the second transition state for cleavage of the In–P bond in the InP cluster model In(OH)2(H2O)-PH2 by OH⁻ in water (6 further explicit waters, etchant at 1 mol/L, hydrolysis; at this point: H transfer) was studied in B3LYP-D4/C-PCM, where its In(central)–P(leaving) bond length equals 4.500 Å and its imaginary frequency magnitude equals 1203 1/cm.
Within B3LYP-D4/C-PCM, the In(OH)2(H2O)-PH2 cluster (model of InP) at the intermediate of In-P bond scission by H3O⁺ acid hydrolysis in water (1 further explicit water, etchant at 1 mol/L, hydrolysis; at this point: with the bond whole and no new group other than water on the metal) is found to have an In(central)–P(leaving) bond length of 2.727 Å.